Crystal, Case, Functional, Remark, Log10 of the uptake rate on Mo(110) over that on Si2N2O (250 °C), Log10 of the uptake rate on Mo(110) over that on Si2N2O (400 °C), Log10 of the uptake rate on Mo(110) over that on Si2N2O (550 °C)
"bare Mo(110) versus amorphous Si2N2O with 1.7 NH2, 3.4 OH and 3.4 NH per nm²", "initial uptake of MoCl5 with no inhibitor, p_precursor = 10 Pa", transition-state theory on rev-vdW-DF2//r2SCAN+rVV10 (no better than guessing on published processes), "this method missed its lab check on sticking probabilities; first steps on ideal surfaces, not a film's selectivity; one patch of a glass that a learned potential made; the slab has a lower form; this approach missed its lab check on selectivity; uptake on Mo(110) may be too high", 0.0, 0.1, 0.4